Calculated properties

bond scission in a free AsO2(OH) molecule to form AsO2 and OH; PBE0-D3(BJ)//ωB97X-D3(BJ) (remark: not checked against measurements); ΔE_diss(0 K) 3.06 eV
ZrO2 (P4_2/nmc), tungsten in an interstitial position (W_i); DFT (r2SCAN) (remark: the spin is unsure; a lower state may be missing); number of unpaired electrons per defect of charge +6 0.0; number of unpaired electrons per defect of charge +5 1; number of unpaired electrons per defect of charge +4 0.0; number of unpaired electrons per defect of charge +2 0.0
reaction MoCp2Cl2* + Zn* → MoCp2Cl* + ZnCl* on Mo(110); harmonic transition-state theory on rev-vdW-DF2 (remark: this method missed its lab check on barriers; the path may rise further; the barrier may be far too high, as the path may not begin at the reactant's lowest pose; only an estimate, as no saddle converged); common logarithm of the rate constant of the forward reaction in s⁻¹ per site, at 200 °C and unit coverages -13.7; common logarithm of the rate constant of the forward reaction in s⁻¹ per site, at 300 °C and unit coverages -8.9; common logarithm of the rate constant of the forward reaction in s⁻¹ per site, at 400 °C and unit coverages -5.6; 300 °C reverse rate constant per site at unit coverages, log10(k/s⁻¹) -32.3
asymmetric 46.4° grain boundary (12 -11 5)/(16 -3 -5) (Σ29) in fcc Ir; DFT (r2SCAN); excess volume per area, ΔV/A 0.34 Å; d_min(Ir-Ir) 2.44 Å
Al(CH2CHCH2)(N(CH3)2)(ads) → Al(CH2CHCH2)(ads) + N(CH3)2(ads) on IrAl(110) (Al/Ir-terminated); RPBE//rev-vdW-DF2 (remark: this method puts whole depositions too far uphill); ΔE_rxn (species adsorbed separately) 0.86 eV
a-InGaZnO4 (cooling rate 3 K/ps), O atom (neighbours Ga at 1.84 Å (which has 4 O), Ga at 1.85 Å (5 O), Zn at 2.04 Å (4 O)), quenched, defect-free, sample ID 4, 1 eV broadening applied, energy calibrant: measured ZnO peak; LAK with a full core hole on r2SCAN geometries (remark: not checked against measurements; a learned potential made the glass); O K-edge σ_abs at peak 1 of 2 1.39 Mb; X-ray absorption cross-section σ at the 2nd of 2 O K-edge peaks 1.18 Mb
Co-doped tetragonal (P42/nmc) HfO2 with Co on 9.38% of cation sites and compensating vacancies on 4.69% of O sites, zero stress, one Hf29Co3O61 special quasirandom structure (SQS); r2SCAN+rVV10 (remark: not checked against measurements; the tetragonal cell is distorted, and is tetragonal only on average); shortest cell edge in the pseudocubic setting 5.061 Å; intermediate pseudocubic lattice constant 5.073 Å; pseudocubic long-axis length 5.091 Å
diamond cubic Si, carbon substitutional neighboring a sulfur substitutional (C_Si–S_Si), charge +1, spin 1/2, about C3v symmetry, nucleus: Si with 4 Si at 2.34 to 2.41 Å, 3.75 Å from the atom with the most spin, mean of 6 alike; hybrid DFT (HSE06) (remark: sensitive to the k-mesh; the isotropic part lacks core polarization); weakest principal silicon-29 hyperfine coupling -8.59 MHz; ²⁹Si A-tensor principal component of second-largest magnitude -9.11 MHz; ²⁹Si principal hyperfine coupling constant of largest magnitude -13.4 MHz
BaTaSe3 (P6_3/mmc), r2SCAN-relaxed structure; r2SCAN+SOC (remark: without dispersion, so weakly bound layers or chains may lie too far apart); Sharvin conductance per unit area through the (0001) plane 0.201 ×10¹⁵ S/m²; Sharvin conductance per unit area through the (10-10) plane 0.0993 ×10¹⁵ S/m²; Sharvin conductance per unit area through the (11-20) plane 0.102 ×10¹⁵ S/m²; Sharvin conductance per unit area through the (10-11) plane 0.170 ×10¹⁵ S/m²
clean Cu(111), reaction [C6H5S]* + HfCp(NMe2)3 → NMe2* + [C6H5S]Hf(C5H5)(NMe2)2 (HfCp(NMe2)3 = (cyclopentadienyl)tris(dimethylamido)hafnium) at a full inhibitor layer of benzenethiol (bound by PhSH → C6H5S* + ½ H2; 5.4 per nm²), less one molecule per cell,, lateral cell area: 1.48 nm²; rev-vdW-DF2//r2SCAN+rVV10 (remark: not checked against measurements; a surface atom is drawn up, over an unknown barrier); reaction energy with the products still adsorbed, referenced to the separated reactants 1.36 eV
neutral complex [Si(C4H4O5)(OH)2(H2O)] in water, trigonal bipyramidal, singlet, ligand bound by 1 alcohol O and 1 carboxyl O, protonated at carboxyl O; ligand, in any protonation state: L-malate; B3LYP-D4/C-PCM with 12 explicit outer waters; mean bond length from Si to the ligand's alcohol O 1.670 Å; avg. d(Si–O_carboxyl) 1.816 Å; mean Si–O(hydroxido) bond length 1.661 Å; mean Si–O(water) bond distance 1.843 Å; hydrogen-bond number NHB (donor: solute, acceptor: outer waters) 4; number of hydrogen bonds accepted from outer-sphere water molecules 6
free-standing (011) slab of polar orthorhombic (Pca21) HfO2 with 16 cation layers, polar axis [001], no adsorbates, faces labeled by the initial (as-cut) polarization direction; LDA on r2SCAN+rVV10 geometries (remark: not checked against measurements; the film left that phase as it relaxed, and what it became depends on the search; the phase may yet survive in DFT; a lower form may have been missed); slab energy in excess of the bulk crystal divided by the total area of both surfaces 1.917 J m⁻²; energy with respect to the bulk monoclinic (P21/c) phase 326.3 meV per cation; E_vac at the face with positive polarisation charge referenced to E_vac at the face with negative polarisation charge 0.00 eV
the gas-phase reaction SiMe2(OH)2 → SiMe(OH)2 + Me; a collision-limit estimate on PBE0-D3(BJ) (remark: not checked against measurements); log10 k∞ (s⁻¹), upper bound, 200 °C -23.3; log10 k∞ (s⁻¹), upper bound, 300 °C -15.9; log10 k∞ (s⁻¹), upper bound, 400 °C -10.8
gas-phase reaction [MnCl2]2 → 2 MnCl2; a collision-limit estimate on ωB97M-V//PBE0-D3(BJ) (remark: not checked against measurements; spin-contaminated; a ground state's spin is unsure); log10 k∞ (s⁻¹), upper bound, 200 °C 1.6; log10 k∞ (s⁻¹), upper bound, 300 °C 4.4; log10 k∞ (s⁻¹), upper bound, 400 °C 6.5
clean (110) facet of rutile-structured TiO2, etch step F2(g) → F (on 1 O) + F (on 1 Ti) (F2 breaking its F-F bond), lateral cell area of 1.15 nm²; r2SCAN+rVV10 (remark: not checked against measurements; a barrierless path may exist; sensitive to the slab's thickness); intrinsic barrier from the adsorbed state 0.02 eV; transition-state energy vs. reactants at infinite separation -0.28 eV; transition-state energy relative to the final state, ETS − EFS 2.44 eV; effective barrier, defined as the largest rise from any state to a later state 0.02 eV
aqueous oxidation of the Ge-Si bond of GeH-Si at a corner of a ten-atom cage cut from silicon and capped with H, as on a (111) face, with Si elsewhere (a cluster model of SiGe) by peracetic acid, with 3 extra water molecules treated explicitly, 1 mol L⁻¹ etchant, oxidation via a multistep mechanism; r2SCAN-D4/SMD//B3LYP-D4 (remark: this method missed its lab check; the change with temperature is unreliable; ωB97M-V's barriers for Ge and SiGe are far above those from measured etch rates); log10 of the Eyring rate constant per bond (s⁻¹) at 80 °C and 1 M etchant -1.1
the reaction HCOOH* → COOH* + H* on Rh(111) precovered with 3.0 CH2CHCH2 per nm², 1.01 nm² cell; harmonic transition-state theory on optB88-vdW//rev-vdW-DF2 (remark: the same calculation in rev-vdW-DF2 missed its lab check on clean surfaces' barriers; any barrier to entering the layer is left out); log10 of the reactive sticking coefficient at 300 °C, neglecting site blocking by the layer -1.2
Bernal-stacked bilayer BN in the parallel Ab Bc configuration, biaxial strain of -4%, stacking sequence read from the bottom up, capital letters denote anions; r2SCAN+rVV10 (remark: not checked against measurements; the conduction edge is a shallow state that may depend on the vacuum's width); E_CBM at Γ w.r.t. the vacuum above the top surface -0.723 eV; proportion of the conduction-band-edge state localised in layer 1 from the bottom 45 %; proportion of the conduction-band-edge state localised in layer 2 from the bottom 55 %
dissociative attachment process e + NiFCl → F + NiCl⁻ in the gas phase; B2GP-PLYP-D3(BJ)//ωB97X-D3(BJ) (remark: not checked against measurements; a ground state's spin is unsure); 0 K thermochemical limit for the reaction 3.55 eV
amorphous In-Ga-Zn oxide (In:Ga:Zn = 1:2:1), Ga atom (bonded to 4 O at 1.83 to 1.88 Å) (the higher in coupling of 2 such), defect-free, quenched sample 2; LAK on r2SCAN geometries (remark: such values missed their lab check; a learned potential made the glass); NQCC C_Q for Ga-71 11.5 MHz
(111)-oriented polar orthorhombic Hf0.5Zr0.5O2 (space group Pca2_1) between short-circuited (0001)-oriented ruthenium electrodes, 6 cation planes thick, ordered alloy, hcp Ru strained to fit the film, abrupt single-domain model, polarization counted from cubic fluorite, with 1/2 O removed and 1/2 N added for each outermost cation at its top interface, polarized away from the top interface, at the interface that the polarization points away from; r2SCAN+rVV10 (remark: not checked against measurements); number of contacts per unit area between film N and electrode Ru atoms 13.3 per nm²; smallest interatomic separation between film-side N and electrode-side Ru 2.03 Å; mean contact distance d(N_film–Ru_electrode) 2.08 Å; number of contacts per unit area between film O and electrode Ru atoms 6.6 per nm²; smallest interatomic separation between film-side O and electrode-side Ru 2.17 Å; mean contact distance d(O_film–Ru_electrode) 2.31 Å
isolated Bi atom on a suspended pristine 1H-WSe2 monolayer, transition-state structure for through-plane migration across the sheet; r2SCAN+rVV10; distance from the sheet's mid-plane 1.39 Å; atoms-in-molecules (AIM) charge on Bi 0.51 e; Hirshfeld spin population of Bi, N↑ − N↓ 0.20 μB; total magnetization 1 μB; distance of closest approach between Bi and Se atoms 2.54 Å; distance of closest approach between Bi and W atoms 2.69 Å
In-Ga-Zn oxide (amorphous, 4:2:3 metal atomic ratio), O atom (bonded to 2 In and 2 Ga at 1.92 to 2.18 Å), non-defective cell, melt-quench realization 1; HSE06 on r2SCAN geometries (remark: such values missed their lab check; a learned potential made the glass); ¹⁷O quadrupole coupling C_Q (eQV_zz/h) 3.00 MHz
stepped silicon (001)-(2×1) surface, rebonded SB edge structure, all other surface sites capped by H, reaction Br* + H* → HBr(g) (recombinative desorption) at the two atoms of the upper terrace's last dimer (Ge-Br and Ge-H), 4.73 nm² slab cell; r2SCAN+rVV10 (remark: the saddle may be that of another motion); R(Br-H) in the transition-state geometry, new bond 1.42 Å; TS bond length of the Ge–H bond that is cleaved 3.97 Å; TS bond length of the Ge–Br bond that is cleaved 3.04 Å; lower bound on ν_imag at the transition state 107 cm-1